DFT results

Cd$_3$SeC$_3$ (No. 187); optB88-vdW; formation energy 0.7 eV per atom
ScZnPO (R-3m); MACE-MPA-0+D3(BJ) (machine-learned potential); formation energy -1.8 eV per atom
Co$_8$Al$_3$C (No. 89); r2SCAN; formation energy 0.2 eV per atom
Fr$_2$AsOCl$_5$ (No. 107); optB86b-vdW (remark: doubtful: it includes the strain energy of another functional's geometry); formation energy -1.4 eV per atom
PbBeZn$_2$S$_4$ (No. 156); r2SCAN+D3(BJ); formation energy -0.9 eV per atom
Cd5PbSSe5 (R3); HSE06; formation energy -0.7 eV per atom
VCu3 (Pm-3m); PBEsol; formation energy 0.3 eV per atom
YZrC$_2$ (No. 123); LDA; formation energy -0.4 eV per atom
K$_2$HfBr$_6$ (No. 12); GAM; formation energy -1.6 eV per atom
Na$_2$NiO$_2$ (No. 166); HSE06 (remark: doubtful: it relaxed to a cell whose proportions differ from the given one's by over 8%); formation energy -1.1 eV per atom
HInO$_2$ (No. 160); PBEsol; formation energy -1.5 eV per atom
CaSe2 (Cmcm); HSE06; formation energy -1.3 eV per atom
BaLaSn$_2$Ge$_2$ (No. 164); r2SCAN+D3(BJ) (remark: doubtful: it includes the strain energy of another functional's geometry); formation energy -0.7 eV per atom
In3B2As5 (Imm2); PBEsol+D3(BJ) (remark: doubtful: it includes the strain energy of another functional's geometry); formation energy 0.1 eV per atom
Cu$_2$MnSiSe$_4$ (No. 42); HSE06 (remark: doubtful: it includes the strain energy of another functional's geometry); formation energy -0.6 eV per atom
RhSn$_2$ (No. 140); RPA@r2SCAN (remark: doubtful: it includes the strain energy of another functional's geometry); formation energy -0.4 eV per atom
Sc$_4$SbTe$_4$ (No. 12); TPSS (remark: doubtful: it includes the strain energy of another functional's geometry); formation energy -1.2 eV per atom
SrIr$_3$B$_2$ (No. 191); PET-OMat-S (machine-learned potential); formation energy -0.5 eV per atom
chalcopyrite CuInTe$_2$; PBEsol; formation energy -0.2 eV per atom [observed: formation enthalpy -107.1 kJ/mol, or -0.2775 eV/atom]
NaLiAg$_2$Sr$_2$S$_4$ (No. 8); LDA (remark: doubtful: it includes the strain energy of another functional's geometry); formation energy -1.3 eV per atom
ordered In$_{0.5}$Ga$_{0.5}$Se (No. 160); LDA; formation energy -0.4 eV per atom
TiV$_3$C$_2$N$_2$ (No. 139); PET-MAD-S 1.6 (machine-learned potential); formation energy -1.1 eV per atom
Au$_2$Ga$_2$SSe$_3$ (No. 5); AM05; formation energy -0.3 eV per atom
Sr$_2$PtRh$_3$ (No. 166); OFR2; formation energy -0.4 eV per atom